monoclinic CdSn2I3Br3 in Cm
functional: rVV10
remark: doubtful: the cell and its end members may not have kept one structure
formation energy referenced to the C2/m phases of CdSn2I6 and CdSn2Br6: 12.26 meV per atom